First-principles data

crystal; symmetry; system; functional; DOS near EF (about ±0.2 eV) [states/eV per atom]
titanium niobium nitride (Ti2NbN3); I4/mmm; (0 0 1) facet, 19.2 Å film; GGA-PBEsol; 0.427
intermetallic RuNi (10-10); R-3m; 4.5 Å film; r²SCAN; 1.792